| Formula | Case | Theory | Remark | E(0/-1) − EV, with EV of In0.5Ga0.5As [eV] |
|---|---|---|---|---|
| As on Ga's site with added H near the interface of Al2O3 on As-terminated In0.5Ga0.5As(001) | 2.3 Å below the upper Al2O3/As-terminated In0.5Ga0.5As(001) interface (interface 1), in the In0.5Ga0.5As | HISS | one site in one model; a metastable level in HSE06; the same calculation in HSE06 missed its lab check | 0.70 |